First-principles data

At the PBEsol level, YScAg₂ (P4/mmm) shows a bulk modulus K of 82 GPa. At the r2SCAN level, KLaPo₂ (P6₃/mmc) shows a bulk modulus K of 24 GPa. According to PET-OMat-S (machine-learned potential), KNa₂MgH₅ (Immm) has a bulk modulus K of 25 GPa. At the SevenNet-0 (machine-learned potential) level, BaPt₂Ga₂ (I4/mmm) shows a bulk modulus K of 89 GPa.